Calculated properties

Ir₇Rh (No. 225), neutral Rh monovacancy, 32-atom cell, Rh-rich / r²SCAN+SOC (remark: doubtful) / formation energy: 1.7 eV
Ti₃VC₂N₂ (No. 8), neutral N monovacancy (next to 5 Ti and 1 V), 32-atom cell, from the pure elements / PET-MAD-S 1.6 (machine-learned potential) / formation energy: 2.6 eV
Ca2ScAg3 (P4/mmm), neutral Ca vacancy, 24-atom cell, from the pure elements / PET-OMAD-S (machine-learned potential) / formation energy: 1.8 eV
In₇GaPAs₇ (No. 1), neutral In monovacancy (site 2 of 7), 32-atom cell, from the pure elements / GGA-PBEsol (remark: doubtful) / formation energy: 3.0 eV
Nb₂GaC (niobium gallium carbide) (No. 166), neutral Nb monovacancy, 28-atom cell, from the pure elements / PET-OMat-S (machine-learned potential) / formation energy: 2.9 eV
MnFe₂Co₃Ni₆ (No. 10), neutral Fe on the Co site (next to 2 Co, 2 Fe, 2 Mn and 6 Ni), 24-atom cell, from the pure elements / LDA (remark: doubtful: it includes the strain energy of another functional's geometry) / formation energy: 0.1 eV
SnPtS₃Se (No. 8), neutral Sn on the Pt site, 36-atom cell, from the pure elements / rVV10 / formation energy: -0.2 eV
Ga₄Al₂PAs₅ (No. 1), neutral Al monovacancy (site 1 of 2), 24-atom cell, from the pure elements / PET-MAD-S 1.6 (machine-learned potential) / formation energy: 4.2 eV